[PBE0-D3(BJ) on r²SCAN+rVV10 geometries] hydrogenated amorphous carbon (a-C:H) with 36% H (modelled as C96H54), reaction C=C + NH3 → C(NH2)-CH of one molecule with one C=C bond, at one 1.32 Å bond picked as typical, with the attacked C bonded to 3 C, and the double bond's other C to 3 C at angles of 116° and 126° to the bond (remark: not checked against measurements; the glass is a bond-switching model): initial-state energy (molecule next to the bond) referenced to the free gas and the bare glass = -0.40 eV
[r²SCAN on r²SCAN+rVV10 geometries] amorphous Si-O-C network in which 9% of the atoms are C and none are H (model stoichiometry Si42C10O64), reaction Si-C + HCl → Si-Cl + H-C of one molecule with one Si-C bond, at one 1.97 Å bond picked for a low transition state, with the attacked Si bonded to 2 O and 2 C, and the leaving C to 4 Si at angles of 84°, 104° and 129° to the bond (remark: not checked against measurements; the glass is a bond-switching model): initial-state energy (molecule next to the bond) referenced to the free gas and the bare glass = -0.07 eV
[r²SCAN+rVV10] amorphous Si4O5N2, reaction Si-O + H2 → Si-H + H-O of one molecule with one Si-O bond, at one 1.63 Å bond picked as typical, with the attacked Si bonded to 2 O and 2 N, and the leaving O to 2 Si at an angle of 152° to the bond (remark: not checked against measurements; a learned potential made the glass): initial-state energy (molecule next to the bond) referenced to the free gas and the bare glass = -0.14 eV
[rev-vdW-DF2 on r²SCAN+rVV10 geometries] amorphous ZnSnO3, reaction Zn-O + H2O → Zn-OH + H-O of one molecule with one Zn-O bond, at one 2.06 Å bond picked as typical, with the attacked Zn bonded to 5 O, and the leaving O to 2 Sn and 2 Zn at angles of 104°, 109° and 110° to the bond (remark: not checked against measurements; a learned potential made the glass; other bonds change too; the search is unsure in glasses with a metal; the energy may include a settling of the glass): initial-state energy (molecule next to the bond) referenced to the free gas and the bare glass = 1.23 eV